Calculated properties

When Sn3Si3N8 in Cc is calculated with r²SCAN, the electron effective mass is 0.34 m_e.
When the Mg_Sn defect in A15 niobium stannide in No. 223 (substituted fraction x = 1/8) is calculated with HSE06, the density of states within about 0.4 eV of the Fermi level is 0.944 states/eV per atom.
We ran OFR2 on the neutral V_Cu defect in hexagonal Zn3Cu2Hf3 in No. 189 (24 atoms per supercell) and found that its density of states within about 0.4 eV of the Fermi level is 0.811 states/eV per atom.
When the orthorhombic ZnMgS2 (100) surface in No. 62 (9.4 Å thick layer) is calculated with HSE06, the calculated band gap is 3.36 eV.